{"formula": "InAlO3", "sg": "P63/mmc", "case": "+2% biaxial strain in the (10-10) plane, other dimensions held", "xc": "LDA", "remark": "doubtful", "hole conductivity effective mass (directional harmonic mean) [m0]": 1.473}
{"formula": "InYAl2N4", "sg": "P-42m", "case": "+1.5% biaxial strain in the (110) plane", "xc": "PBE", "hole conductivity effective mass (directional harmonic mean) [m0]": 1.459, "strain energy Es [meV/atom]": 5.035, "average in-plane stress (tensile positive) [GPa]": 4.235}